Simulation summary

* MoIn2SbO8 (Cmmm), neutral O vacancy (next to 1 Mo), 24-atom cell, from the pure elements: r2SCAN+D3(BJ) (remark: not the ground state; doubtful: it includes the strain energy of another functional's geometry) E_f 4.6 eV